Computed values

gas-phase reaction Ti(CH3)2Cp2 → TiCp2 + C2H6 by PBE0-D3(BJ) -> magnitude of the transition state's imaginary frequency 604 cm-1, shortest Ti-C distance in the transition state (breaking bond) 2.016 Å, longest Ti-C distance in the transition state (breaking bond) 2.466 Å, C-C distance in the transition state (forming bond) 1.992 Å
the gas-phase reaction ZnCl(NEtMe) → ZnCl(NHMe) + C2H4 by PBE0-D3(BJ) -> magnitude of the transition state's imaginary frequency 1153 cm-1, C-H distance in the transition state (breaking bond) 1.689 Å, N-C distance in the transition state (breaking bond) 1.554 Å, N-H distance in the transition state (forming bond) 1.154 Å
the gas-phase reaction AlH(CH3)Cl → Al(CH3) + HCl by PBE0-D3(BJ) -> magnitude of the transition state's imaginary frequency 790 cm-1, Al-Cl distance in the transition state (breaking bond) 2.62 Å, Al-H distance in the transition state (breaking bond) 1.752 Å, Cl-H distance in the transition state (forming bond) 1.569 Å
gas-phase reaction Pt(MeCp)Me3 + HF → Pt(MeCp)Me2F + CH4 by PBE0-D3(BJ) -> magnitude of the transition state's imaginary frequency 992 cm-1, F-H distance in the transition state (breaking bond) 1.248 Å, Pt-C distance in the transition state (breaking bond) 2.323 Å, C-H distance in the transition state (forming bond) 1.327 Å, Pt-F distance in the transition state (forming bond) 2.246 Å
gas-phase reaction Ti(OtBu)4 + H2O → Ti(OH)(OtBu)3 + tBuOH by PBE0-D3(BJ) -> magnitude of the transition state's imaginary frequency 649 cm-1, O-H distance in the transition state (breaking bond) 1.294 Å, Ti-O distance in the transition state (breaking bond) 2.061 Å, O-H distance in the transition state (forming bond) 1.120 Å, Ti-O distance in the transition state (forming bond) 2.115 Å
gas-phase reaction Al(C2H5)2(dmap) → Al(CH3N(CH3)CHCH(CH3)O)(C2H5) + C2H6, dmap: 1-dimethylamino-2-propoxide by PBE0-D3(BJ) -> magnitude of the transition state's imaginary frequency 601 cm-1, C-H distance in the transition state (breaking bond) 1.765 Å, Al-C distance in the transition state (breaking bond) 2.25 Å, C-H distance in the transition state (forming bond) 1.264 Å
gas-phase reaction BiH2(OEt) → BiH3 + MeCHO by PBE0-D3(BJ) -> magnitude of the transition state's imaginary frequency 870 cm-1, C-H distance in the transition state (breaking bond) 1.342 Å, Bi-O distance in the transition state (breaking bond) 2.418 Å, Bi-H distance in the transition state (forming bond) 1.994 Å
gas-phase reaction SiH3(NC4H8) → SiH2 + pyrrolidine, NC4H8: pyrrolidino by PBE0-D3(BJ) -> magnitude of the transition state's imaginary frequency 1534 cm-1, Si-H distance in the transition state (breaking bond) 1.606 Å, Si-N distance in the transition state (breaking bond) 1.863 Å, N-H distance in the transition state (forming bond) 1.399 Å
gas-phase reaction Al(CH3CH(CH2)CH3)2F → AlH(CH3CH(CH2)CH3)F + CH3C(CH2)CH3 by PBE0-D3(BJ) -> magnitude of the transition state's imaginary frequency 628 cm-1, C-H distance in the transition state (breaking bond) 1.738 Å, Al-C distance in the transition state (breaking bond) 2.081 Å, Al-H distance in the transition state (forming bond) 1.665 Å
gas-phase reaction Zn(acac)2 + HF → ZnF(acac) + Hacac, acac: acetylacetonato by PBE0-D3(BJ) -> magnitude of the transition state's imaginary frequency 109 cm-1, F-H distance in the transition state (breaking bond) 1.015 Å, Zn-O distance in the transition state (breaking bond) 2.551 Å, O-H distance in the transition state (forming bond) 1.359 Å, Zn-F distance in the transition state (forming bond) 2.094 Å
gas-phase reaction AlBr3 + HF → AlFBr2 + HBr by PBE0-D3(BJ) -> magnitude of the transition state's imaginary frequency 562 cm-1, F-H distance in the transition state (breaking bond) 1.299 Å, Al-Br distance in the transition state (breaking bond) 2.500 Å, Br-H distance in the transition state (forming bond) 1.605 Å, Al-F distance in the transition state (forming bond) 1.763 Å
gas-phase reaction Ru(tBu-amd)2(CO)2 + H2 → RuH(tBu-amd)(CO)2 + HtBu-amd, tBu-amd: N,N'-di-tert-butylacetamidinato by PBE0-D3(BJ) -> magnitude of the transition state's imaginary frequency 470 cm-1, H-H distance in the transition state (breaking bond) 0.799 Å, Ru-N distance in the transition state (breaking bond) 2.723 Å, N-H distance in the transition state (forming bond) 1.794 Å, Ru-H distance in the transition state (forming bond) 2.100 Å
gas-phase reaction SiHCl3 + H2O → SiHCl2(OH) + HCl by PBE0-D3(BJ) -> magnitude of the transition state's imaginary frequency 304 cm-1, O-H distance in the transition state (breaking bond) 1.077 Å, Si-Cl distance in the transition state (breaking bond) 2.552 Å, Cl-H distance in the transition state (forming bond) 1.714 Å, Si-O distance in the transition state (forming bond) 1.770 Å
gas-phase reaction SnH2 → Sn + H2 by ωB97M-V (remark: spin-contaminated) -> magnitude of the transition state's imaginary frequency 2090 cm-1, Sn-H distance in the transition state (breaking bond) 1.875 Å, H-H distance in the transition state (forming bond) 1.085 Å
gas-phase reaction SiH3(SiMe3) → SiH2 + SiHMe3 by ωB97M-V -> magnitude of the transition state's imaginary frequency 347 cm-1, Si-H distance in the transition state (breaking bond) 1.615 Å, Si-Si distance in the transition state (breaking bond) 2.432 Å, Si-H distance in the transition state (forming bond) 1.772 Å
gas-phase reaction Mo(NEtMe)5 → MoH(NEtMe)4 + MeN=CHMe by PBE0-D3(BJ) -> magnitude of the transition state's imaginary frequency 310 cm-1, C-H distance in the transition state (breaking bond) 1.797 Å, Mo-N distance in the transition state (breaking bond) 2.398 Å, Mo-H distance in the transition state (forming bond) 1.806 Å